DFT results

With scalar-relativistic ωB97M-V, we obtain for an isolated pair of neutral Sn atoms (lowest electronic state found, classical scattering by the repulsive part of the potential, by centre-of-mass energy) (remark: not checked against measurements) a σ_m at 100 eV of 5.44 Å², a σ_m at 300 eV of 3.59 Å², a σ_m at 1000 eV of 2.05 Å² and a σ_m at 3000 eV of 1.11 Å².